DFT results

- InGaZnO4 in P2/m, Y on Ga's site, Ga and Zn ordered in rows, charge 0, atom: O with 1 Ga at 1.86 Å, 2 Zn at 1.95 to 2.29 Å and 1 Y at 2.14 Å, 2.1 Å from the defect: r²SCAN ΔSCF (remark: such values missed their lab check) core-level O 1s binding-energy shift (relative to the same site in the perfect crystal) -0.31 eV, core-level O 1s binding-energy shift (relative to the mean over O's sites in the perfect crystal) -0.05 eV, initial-state part of the O 1s shift (relative to the same site in the perfect crystal) -0.35 eV, final-state (screening) part of the O 1s shift (relative to the same site in the perfect crystal) 0.04 eV